DFT results

LAK predicts that K2ThI2Br4 (C2/m) (remark: doubtful: it includes the strain energy of another functional's geometry) has a mixing enthalpy with respect to P-31m K<sub>2</sub>ThI<sub>6</sub> and P-31m K<sub>2</sub>ThBr<sub>6</sub> of -0.595 meV/atom.